La4PtZn3 [P4/mmm], neutral Pt vacancy (VPt), 32-atom cell | r2SCAN+rVV10 | N(E) within ~0.4 eV of E_F: 0.876 states/eV per atom
ordered Cd0.875Zn0.125S [Imm2], neutral Li interstitial (Li_i), 32-atom cell, from the pure elements | r²SCAN | ΔE_f: -0.51 eV